DFT results

At the r²SCAN level, BaCuLaS₃ in P2₁/m shows a cell volume per atom of 26 Å³/atom.